First-principles data

decomposition of surface-bound CH$_{3}$CH$_{2}$CH$_{2}$ to surface-bound CH$_{3}$CH$_{2}$CH and hydrogen adatom on Ru(10$\bar{1}$1) / RPBE//rev-vdW-DF2 (remark: not checked against measurements) / surface reaction energy ΔE, each adsorbate in its own cell: -0.58 eV
gaseous WI2, name: tungsten diiodide / ωB97M-V//ωB97X-D3(BJ) / contribution of tungsten 5d atomic orbitals to the molecular orbital holding the excess electron in the relaxed anion: 74 % / contribution of iodine 5p atomic orbitals to the molecular orbital holding the excess electron in the relaxed anion: 24 % / √⟨r²⟩ of the excess-electron orbital at the anion's equilibrium structure: 1.9 Å
diamond cubic silicon, Zn$_\text{Si}$-H$_\text{i}$ associate, charge 0, spin 1/2, about C1 symmetry, nucleus: Si with 4 Si at 2.36 to 2.37 Å, 3.76 Å from the atom with the most spin / r²SCAN on HSE06 geometries (remark: probably depends on the cell's size) / spin density integrated over the atom's Voronoi cell: 0.027 electrons
germanium-I, Au$_\text{Ge}$, net spin 0 μB at charge -1 and 1 μB at charge -2 / DFT-r2SCAN (remark: the spin is unsure; one charge would lose its carrier to a band) / configuration coordinate displacement ΔQ for the -1/-2 transition: 2.12 amu^½ Å / largest atom displacement on changing charge state, -1/-2: 0.07 Å
hydroxylated monoclinic ZrO2(-111), with 4.5 bridging OH per nm², carrying the product of O-H* + Ru(EtCp)2 → O-Ru(EtCp)* + EtCpH, reaction Ru(EtCp)* + H2 → RuH* + EtCpH, 1.33 nm² cell / optB88-vdW//r²SCAN+rVV10 (remark: not checked against measurements; the precursor's own reaction is doubtful) / reaction energy with the products still adsorbed, referenced to the separated reactants: -0.11 eV / net reaction energy with reactants and products at infinite separation: 2.65 eV / reaction energy for desorption of the gaseous product: 2.76 eV
gas-phase dissociative electron attachment e⁻ + EtCpH → C6H7 (SMILES [CH2]C1=CC=CC1) + CH3⁻, parent molecule: 1-ethylcyclopentadiene / B2GP-PLYP-D3(BJ)//ωB97X-D3(BJ) (remark: not checked against measurements; spin-contaminated) / reaction threshold energy from thermochemistry at 0 K: 2.98 eV
the reaction CH3N(CH)CH3* → N(CH3)2* + CH* on Al-terminated Al3Ti(110) / r²SCAN+rVV10//rev-vdW-DF2 (remark: not checked against measurements) / surface reaction energy ΔE, each adsorbate in its own cell: -0.91 eV
the gas-phase reaction Mo(C4H6)(CO)4 → Mo(CO)4 + butadiene, C4H6: butadiene / CCSD(T)//PBE0-D3(BJ) (remark: not checked against measurements) / enthalpy of bond dissociation at 298 K: 217.3 kJ/mol
surface decomposition of SiBrCl$_{3}$* to SiBrCl$_{2}$* + Cl* on the Si termination of Mo$_{3}$Si(110) / rev-vdW-DF2 (remark: DFT didn't follow the whole path) / Cl-Si separation at the saddle point for the dissociating bond: 2.12 Å / ν$_{imag}$ of the transition state (magnitude, slab frozen): 88 cm⁻¹ / q$_{ads}$(TS), net Bader charge: -0.23 e / change in forward activation energy on including zero-point energy: -0.02 eV
a-In-Zn-O (cation ratio In:Zn = 1:3), Zn atom (bonded to 4 O; 2.81 Å from the defect) at an O vacancy (charge +2; the missing O was bonded to 3 In and 1 Zn; nearest metals In at 2.0 Å, In at 2.2 Å, In at 2.6 Å, Zn at 2.8 Å and Zn at 2.9 Å) / HSE06 on r²SCAN geometries (remark: such values missed their lab check; a learned potential made the glass; includes a lasting rearrangement of the glass) / ⁶⁷Zn C_Q: 13.2 MHz
aqueous cleavage of the Si-O bond of Si(CH3)(OH)2-OSiH3 (a cluster model of a low-k organosilicate) by water (helped by F⁻), 3 further explicit waters, etchant at 1 mol/L, associative path / B3LYP-D4/C-PCM (remark: this method missed its lab check; a lower path may exist) / Gibbs energy change at 25 °C on going from the structure at the foot of the ωB97M-V barrier to the one at its top: 104.4 kJ/mol
the third transition state in the aqueous cleavage of the Si-P bond of SiH2(OH)-PH2 (a cluster model of phosphorus-doped silicon) by F⁻, 3 further explicit waters, etchant at 1 mol/L, associative path; at this point: H transfer / ωB97M-V/SMD//B3LYP-D4 / IAO charge on the central Si atom: 1.42 e / charge of the departing P atom in the intrinsic atomic orbital basis: -0.45 e
gaseous FeCl(CO)3, name: tricarbonylchloroiron / r²SCAN-D4//ωB97X-D3(BJ) (remark: not checked against measurements; a ground state's spin is unsure) / first vertical ionization energy: 8.80 eV / adiabatic IP: 8.54 eV / EA (vertical): 1.64 eV / adiabatic EA: 3.02 eV
otherwise bare Si(001)-2×1 surface with a full top layer of Ge atoms, reaction Bi (second layer) + Ge (top layer) → Bi (top layer) + Ge (second layer) (direct exchange between the top two layers; the two bonded atoms swap places directly, with no adatom or vacancy to help), 2.36 nm² cell / RPBE//r²SCAN+rVV10 (remark: not checked against measurements) / E$_{rxn}$: -1.02 eV
dissociative electron attachment to gas-phase TaF$_{5}$(CO) yielding TaF$_{4}$(CO)⁻ + F / PBE0-D3(BJ)//ωB97X-D3(BJ) (remark: not checked against measurements) / reaction threshold energy from thermochemistry at 0 K: 3.32 eV
amorphous SiO$_{2}$ surface bearing 4.1 OH groups per nm², tricarbonyl(trimethylenemethane)ruthenium adsorbed on a full inhibitor layer of pivalic acid (bound by tBuCOOH + OH* → C5H9O2* + H2O; 2.8 per nm²), 1.45 nm² cell / optB88-vdW//r²SCAN+rVV10 (remark: not checked against measurements; one patch of a glass that a learned potential made; the slab has a lower form) / ΔE$_{ads}$ for the molecularly adsorbed state (negative = stable): -0.89 eV
initially bare amorphous InGaZnO4, after replacing 1.7 O per nm² by 2 Cl each, 1.16 nm² cell / r²SCAN+rVV10 (remark: one patch of a glass that a learned potential made) / pre-modification mean Bader charge of surface Zn that becomes bonded to 1 added Cl: 1.29 e / mean atoms-in-molecules (AIM) Bader charge after the modification for surface Zn having 1 added Cl in its coordination shell: 1.29 e / mean d(Zn–O) of intact back bonds, pre-modification, surface Zn receiving 1 added Cl: 1.950 Å / avg. Zn-O back bond length, modified surface, intact bonds, surface Zn with 1 added Cl: 1.947 Å
neutral Ne atom interacting with a neutral Tl atom in vacuum, lowest electronic state found, the interaction energy over the bare nuclei's repulsion / scalar-relativistic r²SCAN (remark: not checked against measurements; lacks spin-orbit coupling, which matters here) / Coulomb screening factor for atoms 1.5 Å apart: 0.00159 / Coulomb screening factor for atoms 1.6 Å apart: 0.00112 / Coulomb screening factor for atoms 1.8 Å apart: 0.000565 / Coulomb screening factor for atoms 2 Å apart: 0.000284 / Coulomb screening factor for atoms 2.2 Å apart: 0.000139 / Coulomb screening factor for atoms 2.4 Å apart: 6.46e-05
neutral N atom interacting with a neutral Sb atom in vacuum, lowest electronic state found, spin-unrestricted / scalar-relativistic r²SCAN / ⟨S²⟩ value at R = 1.6 Å: 0.00 / ⟨S²⟩ value at R = 1.8 Å: 0.00
amorphous oxide with a metal composition of In:Ga:Zn = 1:1:2, Ga atom (bonded to 5 O; 3.74 Å from the defect) at interstitial H (charge -1; as H on metal; nearest metals Zn at 1.5 Å, In at 2.0 Å, In at 3.3 Å, Zn at 3.6 Å and In at 3.7 Å) / HSE06 on r²SCAN geometries (remark: such values missed their lab check; a learned potential made the glass; usually not the lowest form at this charge; includes a lasting rearrangement of the glass) / ⁷¹Ga quadrupole coupling constant (C_Q): -21.8 MHz
ScAl$_{7}$N$_{8}$ [No. 8], Ru$_\text{Sc}$, an ordered alloy, with the pure elements as reservoirs / DFT-HSE06 (remark: a hybrid suits this metal reservoir poorly; not checked against measurements) / formation energy (E$_{F}$ = E$_{g}$/2): 5.84 eV / preferred defect charge q with the electron chemical potential at mid-gap: 1 e / ΔE$_{f}$(q = +3) with the Fermi energy at the VBM: 1.73 eV / ΔE$_{f}$(q = +2) with the Fermi energy at the VBM: 2.02 eV / ΔE$_{f}$(q = +1) with the Fermi energy at the VBM: 3.15 eV / ΔE$_{f}$(q = 0) with the Fermi energy at the VBM: 6.24 eV
single Ru adatom on Mo(110) with Ti in a quarter of its top layer / DFT-PBEsol (remark: not checked against measurements; the added element's arrangement is assumed) / minimum activation energy for surface diffusion by hopping: 0.842 eV
wurtzite AlN with Ca on 16.7% of the cation sites and Ta on 8.33% of the cation sites, stress-free, one quasi-random Al36Ca8Ta4N48 cell / r²SCAN+rVV10 (remark: this method missed its lab check) / ε∞ (E ⊥ c): 4.81 / ε$_{zz}$^∞ (z ∥ c): 4.98
the gas-phase dissociative ionization e⁻ + Rh(Me-amd)(C2H4)2 → Rh(Me-amd)(C2H4)⁺ + C2H4 + 2 e⁻, Me-amd: N,N'-dimethylacetamidinato / B2GP-PLYP-D3(BJ)//ωB97X-D3(BJ) (remark: not checked against measurements) / reaction threshold energy from thermochemistry at 0 K: 8.31 eV
Ir [Fm-3m], free-standing 0.82 nm diameter [110] nanowire, 10 atoms per repeat / PBEsol on rescaled r²SCAN geometries (remark: functionals differ widely on its moments) / Fermi-level DOS per atom: 2.13 states/(eV atom)
gaseous Fe(C4H6)(CO)3, C4H6: butadiene / PBE0-D3(BJ) / total dipole moment: 2.17 D / HOMO energy level: -6.85 eV / calculated E$_{gap}$ (HOMO-LUMO): 6.23 eV / zero-point correction: 304.5 kJ/mol / molar entropy under standard conditions of pressure, 298 K: 426 J/(mol K) / harmonic vibrational frequency of the most intense IR band: 2101 cm⁻¹
gas-phase dissociation HfCpBr → HfBr + Cp / PBE0-D3(BJ)//ωB97X-D3(BJ) (remark: not checked against measurements; a ground state's spin is unsure) / bond dissociation energy (BDE) at 0 K: 4.75 eV
amorphous MoO3 with 4.1 OH per nm² (a model of molybdenum's native oxide), reaction C3H9OSi* + H2O → C3H10OSi + OH* at a full inhibitor layer of (dimethylamino)trimethylsilane (bound by SiMe3(NMe2) + H* → SiC3H9* + C2H7N; 2.7 per nm²), 1.46 nm² cell / ωB97M-V//r²SCAN+rVV10 (remark: r2SCAN+rVV10 missed its lab check on layers' densities and losses; a higher saddle may lie on the way; one patch of a glass that a learned potential made) / energy barrier with respect to the adsorbed state: 0.63 eV / apparent activation energy relative to the separated reactants: 0.23 eV
hydroxylated monoclinic HfO2(-111), with 2.3 terminal OH and 2.3 bridging OH per nm², after replacing 3.1 OH per nm² by Br, reaction OH(surface) + HBr(g) → Br(surface) + H2O(g), 1.31 nm² cell / rev-vdW-DF2//r²SCAN+rVV10 (remark: not checked against measurements) / avg. reaction energy, zero to current coverage: -0.39 eV / incremental reaction energy, averaged from 1.5 per nm² up to this coverage: -0.25 eV
a-In-Zn-O (cation ratio In:Zn = 1:5), 12 non-hydroxyl O atoms (those within 4 Å of the defect) at interstitial H (charge +1; as a hydroxyl; nearest metals Zn at 2.5 Å, Zn at 2.5 Å, Zn at 2.5 Å, Zn at 2.6 Å and Zn at 2.7 Å) / DFT-r2SCAN (remark: not checked against measurements; a learned potential made the glass; without the cell's charged background, about 0.2 eV higher per unit of positive charge) / average defect-induced change in the initial-state O 1s binding energy of the same atoms: 0.13 eV
an isolated pair of neutral Al and Ir atoms, lowest electronic state found, spin-unrestricted / scalar-relativistic r²SCAN / 2M_S at R = 0.6 Å: 2 / 2M_S at R = 0.7 Å: 2 / 2M_S at R = 0.8 Å: 2 / 2M_S at R = 0.9 Å: 2 / 2M_S at R = 1 Å: 0.00 / 2M_S at R = 1.1 Å: 0.00
decomposition of surface-bound CCHCHCCHCHCH$_{2}$CO to surface-bound CCHCHCCHCHCHCO and hydrogen adatom on Rh(211) / rev-vdW-DF2 / C-H separation at the saddle point for the dissociating bond: 1.49 Å / ν$_{imag}$ of the transition state (magnitude, slab frozen): 845 cm⁻¹ / q$_{ads}$(TS), net Bader charge: -0.90 e / change in forward activation energy on including zero-point energy: -0.12 eV